* S1 Sb1 Te1 (P1̄): GGA-PBEsol bulk modulus 23 GPa
* ordered Al₁.₅In₀.₅Se₅ (P1): PET-MAD-S 1.6+D3(BJ) (machine-learned potential) bulk modulus 20 GPa
* Al1 As1 Ca2 Ge1 (P2₁/m): GGA-PBEsol bulk modulus 50 GPa
* Au3 In2 Pt1 (C2/m): PET-OMAD-S (machine-learned potential) (remark: doubtful: it relaxed to a cell whose proportions differ from the given one's by over 8%) bulk modulus 120 GPa
* Ge3 Nb2 Si3 W1 (C2): r²SCAN bulk modulus 181 GPa
* Co2 Pt1 Rh12 (I4/m): PET-OMat-S (machine-learned potential) bulk modulus 222 GPa
* Ba3 Fe2 O9 Zr1 (P3̄m1): PET-OMat-S (machine-learned potential) bulk modulus 122 GPa
* ordered BaSn₂.₇₅Ge₀.₂₅ (Imm2): r²SCAN bulk modulus 39 GPa
* O6 Ta2 Ti1 (P4₂/mnm): GGA-PBEsol (remark: doubtful) bulk modulus 214 GPa
* Au1 Hf1 Ta1 (P4/nmm): PET-OMAD-S (machine-learned potential) bulk modulus 155 GPa
* Nb2 Re1 Se8 W1 (Cm): rVV10 bulk modulus 50 GPa
* In2 Ir1 Mg4 Pd1 (P6̄m2): GGA-PBEsol bulk modulus 85 GPa